Simulation summary

HSE06 gives a three-Ga-backed N dangling-bond trap near SiO2 on polar-face GaN (1.0 Å into the GaN from interface 2, the N face, (000-1), of GaN against SiO2, total charge +1, reaction: N-H + H on an anion → bare N + H2) (remark: one path at one site in one model; not checked against measurements) an energy of the reaction's starting state measured from an isolated uncharged dangling bond, H2 in vacuum and a hole at the GaN valence-band top of -4.91 eV.